{"formula": "tetragonal YTi2Ir3", "sg": "P4/mmm", "xc": "r2SCAN meta-GGA", "colour CIELAB (L*)": 79, "colour CIELAB (a*)": 0.00, "colour CIELAB (b*)": 6, "colour CIELAB (C*)": 6}
{"formula": "tetragonal (NH4)2ReI6", "sg": "P4/mnc", "xc": "r2SCAN+rVV10", "formation energy [eV per atom]": -0.4}
{"formula": "tetragonal Ni4Pd4Cu5", "sg": "I4/m", "xc": "r2SCAN meta-GGA", "mean Bader charge (Ni) [e]": 0.13, "mean Bader charge (Pd) [e]": -0.33, "mean Bader charge (Cu) [e]": 0.16}
{"formula": "Sr3Ga8Ti3O20", "sg": "P-1", "xc": "r2SCAN+U", "electrons per atom (filled shells, O 2p)": 5.0, "band centre from the valence band top (filled shells, O 2p) [eV]": -4.94}
{"formula": "monoclinic K3Ac2ScS6", "sg": "C2/m", "xc": "r2SCAN+rVV10 shifted to the HSE06 gap", "refractive index at long wavelengths": 2.13, "electronic permittivity": 4.54, "refractive index at 589 nm": 2.23, "birefringence at long wavelengths": 0.107, "birefringence at 589 nm": 0.135, "Abbe number": 15}
{"formula": "monoclinic Yb2YSbO6", "sg": "P21/c", "xc": "r2SCAN meta-GGA", "wavelength (dip in reflectance) [nm]": 430, "reflectance (dip in reflectance) [%]": 8}
{"formula": "C14H8F16I2N2", "sg": "P-1", "xc": "r2SCAN+rVV10 shifted to the HSE06 gap", "refractive index at long wavelengths": 1.59, "electronic permittivity": 2.54, "refractive index at 589 nm": 1.61, "birefringence at long wavelengths": 0.189, "birefringence at 589 nm": 0.206, "Abbe number": 45}
{"formula": "tetragonal Y2Nb3Si4", "sg": "P41212", "xc": "r2SCAN meta-GGA", "electrons per atom (filled shells, Y 4d)": 2.3, "band centre from the Fermi level (filled shells, Y 4d) [eV]": -2.33, "electrons per atom (filled shells, Nb 4d)": 4.4, "band centre from the Fermi level (filled shells, Nb 4d) [eV]": -2.13, "electrons per atom (filled shells, Si 3p)": 2.9, "band centre from the Fermi level (filled shells, Si 3p) [eV]": -2.99}
{"formula": "orthorhombic Hf3Cr2Ga6", "sg": "Pmmn", "xc": "r2SCAN meta-GGA", "resistivity times mean free path along worst axis [×10⁻¹⁶ Ω m²]": 37.3}
{"formula": "orthorhombic Sc4PtGa3", "sg": "Pmm2", "xc": "r2SCAN meta-GGA", "volume [Å³ per atom]": 19}
{"formula": "monoclinic TaNb3Ru6", "sg": "P21/m", "xc": "r2SCAN meta-GGA", "mean Bader charge (Ta) [e]": 1.31, "mean Bader charge (Nb) [e]": 1.24, "mean Bader charge (Ru) [e]": -0.84}
{"formula": "rhombohedral Rb2Ag2HgCl6", "sg": "R-3m", "xc": "r2SCAN+rVV10", "energy above hull [meV/atom]": 105, "cohesive energy [eV/atom]": 2.74, "density [g/cm³]": 4.01, "formation energy with spin-orbit coupling [eV/atom]": -1.225}
{"formula": "monoclinic TiNi2Pd6", "sg": "C2/m", "xc": "r2SCAN meta-GGA", "electrons per atom (filled shells, Ti 3d)": 2.7, "band centre from the Fermi level (filled shells, Ti 3d) [eV]": -2.75, "electrons per atom (filled shells, Ni 3d)": 8.8, "band centre from the Fermi level (filled shells, Ni 3d) [eV]": -1.77, "electrons per atom (filled shells, Pd 4d)": 9.3, "band centre from the Fermi level (filled shells, Pd 4d) [eV]": -3.14}
{"formula": "tetragonal LiAg2PS4", "sg": "I-4", "xc": "HSE06 hybrid DFT", "calculated band gap [eV]": 2.9}
{"formula": "tetragonal SrPd4In2", "sg": "I4/mcm", "xc": "r2SCAN meta-GGA", "plasma frequency [eV]": 4.52, "rms Fermi velocity [×10⁵ m/s]": 5.75, "resistivity times mean free path [×10⁻¹⁶ Ω m²]": 14.8, "lowest plasma frequency [eV]": 4.03, "highest plasma frequency [eV]": 5.36, "resistivity times mean free path along best axis [×10⁻¹⁶ Ω m²]": 10.2}
{"formula": "delta-NiIn", "sg": "Pm-3m", "xc": "r2SCAN meta-GGA", "permittivity at 633 nm (ε1)": 3.5, "permittivity at 633 nm (ε2)": 14}
{"formula": "tetragonal Sr11Bi10", "sg": "I4/mmm", "xc": "r2SCAN+rVV10", "magnetisation [T]": 0.012, "spin polarisation at Fermi level [%]": 13}
{"formula": "rhombohedral Y8GeP3Se4", "sg": "R-3m", "xc": "r2SCAN meta-GGA", "nearest neighbours (Y–P) [Å]": 2.80, "nearest neighbours (Y–Ge) [Å]": 2.82, "nearest neighbours (Y–Se) [Å]": 2.94}
{"formula": "Pt", "sg": "P63/mmc", "xc": "r2SCAN meta-GGA", "interband ε2 (3 eV)": 12, "interband ε2 (5 eV)": 4.6}
{"formula": "tetragonal BaPd6As2", "sg": "P4/mmm", "xc": "r2SCAN meta-GGA", "nearest neighbours (Pd–As) [Å]": 2.44, "nearest neighbours (Pd–Pd) [Å]": 2.77, "nearest neighbours (Ba–As) [Å]": 3.48}
{"formula": "tetragonal Ag2AlBO4", "sg": "I-4", "xc": "r2SCAN meta-GGA", "electron mass (in the ab plane) [m_e]": 0.39, "electron mass (along c) [m_e]": 0.46}
{"formula": "orthorhombic Tl2SeOF4", "sg": "Cmcm", "xc": "r2SCAN+rVV10", "volume [Å³ per atom]": 17}
{"formula": "triclinic CuP15", "sg": "P-1", "xc": "r2SCAN with spin–orbit coupling", "valence spin splitting [meV]": 0.00, "valence spin splitting coefficient α [eV Å]": 0.00, "conduction spin splitting [meV]": 0.00, "conduction spin splitting coefficient α [eV Å]": 0.00}
{"formula": "tetragonal Ca2LaCBi", "sg": "P4/mmm", "xc": "r2SCAN+rVV10", "plasma frequency [eV]": 2.52, "rms Fermi velocity [×10⁵ m/s]": 4.41, "resistivity times mean free path [×10⁻¹⁶ Ω m²]": 37.1, "lowest plasma frequency [eV]": 2.16, "highest plasma frequency [eV]": 3.13, "resistivity times mean free path along best axis [×10⁻¹⁶ Ω m²]": 22.2}
{"formula": "trigonal NaTbSnCl6", "sg": "P-31c", "xc": "r2SCAN+rVV10", "nearest neighbours (Tb–Cl) [Å]": 2.65, "nearest neighbours (Na–Cl) [Å]": 2.75, "nearest neighbours (Sn–Cl) [Å]": 2.84}
{"formula": "Ba2SrV2O8", "sg": "R3m", "xc": "r2SCAN meta-GGA", "distance to the next valence band [eV]": 0.00}
{"formula": "hexagonal ScMn3Si2", "sg": "P6/mmm", "xc": "r2SCAN meta-GGA", "interband ε2 (3 eV)": 15, "interband ε2 (5 eV)": 8.5}
{"formula": "tetragonal Sr2PdPt4In3", "sg": "P-4m2", "xc": "r2SCAN meta-GGA", "states at Fermi level with spin-orbit coupling [per eV per atom]": 0.50}
{"formula": "monoclinic NiCuAu", "sg": "C2/m", "xc": "r2SCAN meta-GGA", "plasma frequency [eV]": 4.94, "rms Fermi velocity [×10⁵ m/s]": 5.18, "resistivity times mean free path [×10⁻¹⁶ Ω m²]": 11.4, "lowest plasma frequency [eV]": 4.48, "highest plasma frequency [eV]": 5.62, "resistivity times mean free path along best axis [×10⁻¹⁶ Ω m²]": 9.56}
{"formula": "monoclinic Cd(VO)2(PO4)2", "sg": "P21/c", "xc": "r2SCAN+U shifted to the HSE06 gap", "refractive index at 589 nm (at 43° from c)": 1.81, "refractive index at 589 nm (at 46° from a)": 1.90, "refractive index at 589 nm (along b)": 1.94}
{"formula": "orthorhombic Nb4RuIr3", "sg": "Pmmm", "case": "193Ir Mössbauer spectrum", "xc": "r2SCAN meta-GGA", "mean isomer shift against Ir metal [mm/s]": 1.25}
{"formula": "trigonal Hf2Rh3Ga", "sg": "P-3m1", "xc": "r2SCAN meta-GGA", "wavelength (dip in reflectance) [nm]": 580, "reflectance (dip in reflectance) [%]": 36}